r²SCAN+rVV10 predicts that C10H16N6NiO6 (P21/c) has an n-type DOS effective mass of 4.1 m_0, an effective density of states in the conduction band at 300 K of 2.1e+20 per cm³, a gap to the next-higher conduction band in the same spin channel of 0.00 eV, an E_CBM(opposite spin) − E_CBM of 0.07 eV, a DOS effective mass m*_DOS (holes) of 16 m_0 and an effective density of states at the valence band edge at 300 K of 1.6e+21 per cm³.
r²SCAN predicts that AgScS₂ (R3̄m) has an n-type DOS effective mass of 4.1 m_0, an effective density of states in the conduction band at 300 K of 2.1e+20 per cm³, a ΔE to next CB of 1.24 eV, a hole effective mass mp* of 0.56 m_0, a DOS effective mass m*_DOS (holes) of 1.6 m_0 and an effective density of states at the valence band edge at 300 K of 5.1e+19 per cm³.
r²SCAN+U+rVV10 gives Rb₃VBr₇ (Cm) an n-type DOS effective mass of 1.9 m_0, an effective density of states in the conduction band at 300 K of 6.6e+19 per cm³, a gap to the next-higher conduction band in the same spin channel of 0.03 eV, an E_CBM(opposite spin) − E_CBM of 1.13 eV, a hole effective mass mp* of 3.1 m_0 and a DOS effective mass m*_DOS (holes) of 2.8 m_0.
r²SCAN gives RbK₂CoH₆ (Fm3̄m) an n-type DOS effective mass of 1.5 m_0, an effective density of states in the conduction band at 300 K of 4.5e+19 per cm³, a ΔE to next CB of 0.68 eV and an energy separation ΔE to the next valence band of 0.00 eV.
r²SCAN+U predicts that K₅Ti₂F₁₂ (P1) has an n-type DOS effective mass of 36 m_0, an effective density of states in the conduction band at 300 K of 5.4e+21 per cm³, a gap to the next-higher conduction band in the same spin channel of 0.01 eV, an E_CBM(opposite spin) − E_CBM of 0.01 eV, a DOS effective mass m*_DOS (holes) of 19 m_0 and an effective density of states at the valence band edge at 300 K of 2.1e+21 per cm³.
r²SCAN predicts that Li₄HoTm₃S₈ (R3̄m) has an n-type DOS effective mass of 1.1 m_0, an effective density of states in the conduction band at 300 K of 2.8e+19 per cm³, a ΔE to next CB of 0.00 eV, a hole effective mass mp* of 0.95 m_0, a DOS effective mass m*_DOS (holes) of 2.8 m_0 and an effective density of states at the valence band edge at 300 K of 1.2e+20 per cm³.
r²SCAN gives YAcW₂N₆ (C2/c) an n-type DOS effective mass of 3.9 m_0, an effective density of states in the conduction band at 300 K of 1.9e+20 per cm³, a ΔE to next CB of 0.00 eV, a hole effective mass mp* of 1.4 m_0, a DOS effective mass m*_DOS (holes) of 1.5 m_0 and an effective density of states at the valence band edge at 300 K of 4.5e+19 per cm³.
r²SCAN+rVV10 predicts that nitromagnesite (Mg(NO₃)₂·6H₂O) has an n-type DOS effective mass of 16 m_0, an effective density of states in the conduction band at 300 K of 1.7e+21 per cm³, a ΔE to next CB of 0.00 eV, a hole effective mass mp* of 28 m_0, a DOS effective mass m*_DOS (holes) of 14 m_0 and an effective density of states at the valence band edge at 300 K of 1.3e+21 per cm³.
r²SCAN+U predicts that Mg₆ZnFeO₈ (P4/mmm) has an n-type DOS effective mass of 0.36 m_0, an effective density of states in the conduction band at 300 K of 5.5e+18 per cm³, a gap to the next-higher conduction band in the same spin channel of 0.65 eV, a hole effective mass mp* of 29 m_0, a DOS effective mass m*_DOS (holes) of 11 m_0 and an effective density of states at the valence band edge at 300 K of 9.6e+20 per cm³.
r²SCAN gives Ca2Cu2HfS5 (C2/m) an n-type DOS effective mass of 0.67 m_0, an effective density of states in the conduction band at 300 K of 1.4e+19 per cm³, a ΔE to next CB of 1.66 eV, a hole effective mass mp* of 0.91 m_0, a DOS effective mass m*_DOS (holes) of 1.1 m_0 and an effective density of states at the valence band edge at 300 K of 3e+19 per cm³.
r²SCAN+rVV10 gives Rb3Y2US6 (C2/m) an n-type DOS effective mass of 0.72 m_0, an effective density of states in the conduction band at 300 K of 1.5e+19 per cm³, a gap to the next-higher conduction band in the same spin channel of 0.47 eV, an E_CBM(opposite spin) − E_CBM of 0.16 eV, a hole effective mass mp* of 8.6 m_0 and a DOS effective mass m*_DOS (holes) of 6.7 m_0.
r²SCAN+rVV10 gives K2BaUSe4 (P2/m) an n-type DOS effective mass of 2.7 m_0, an effective density of states in the conduction band at 300 K of 1.1e+20 per cm³, a gap to the next-higher conduction band in the same spin channel of 0.21 eV, an E_CBM(opposite spin) − E_CBM of 0.98 eV, a hole effective mass mp* of 2.1 m_0 and a DOS effective mass m*_DOS (holes) of 2.5 m_0.
r²SCAN+U predicts that CuCrO2 (C2/m) has an n-type DOS effective mass of 1.6 m_0, an effective density of states in the conduction band at 300 K of 5.2e+19 per cm³, a gap to the next-higher conduction band in the same spin channel of 0.55 eV, a hole effective mass mp* of 3.3 m_0, a DOS effective mass m*_DOS (holes) of 9.5 m_0 and an effective density of states at the valence band edge at 300 K of 7.4e+20 per cm³.
r²SCAN predicts that TlHgRhF₆ (P312) has an n-type DOS effective mass of 3.8 m_0, an effective density of states in the conduction band at 300 K of 1.8e+20 per cm³, a ΔE to next CB of 0.67 eV, a hole effective mass mp* of 4.1 m_0, a DOS effective mass m*_DOS (holes) of 5.5 m_0 and an effective density of states at the valence band edge at 300 K of 3.2e+20 per cm³.
r²SCAN gives ordered Ba₀.₅Ca₀.₅ZrO₃ (Cmmm) an n-type DOS effective mass of 0.76 m_0, an effective density of states in the conduction band at 300 K of 1.7e+19 per cm³, a ΔE to next CB of 0.00 eV, a hole effective mass mp* of 1.7 m_0, a DOS effective mass m*_DOS (holes) of 2.1 m_0 and an effective density of states at the valence band edge at 300 K of 7.7e+19 per cm³.
r²SCAN predicts that Lu₃Y₁₃O₂₄ (P1) has an n-type DOS effective mass of 0.54 m_0, an effective density of states in the conduction band at 300 K of 9.8e+18 per cm³, a ΔE to next CB of 0.60 eV, a hole effective mass mp* of 7.8 m_0, a DOS effective mass m*_DOS (holes) of 10 m_0 and an effective density of states at the valence band edge at 300 K of 8e+20 per cm³.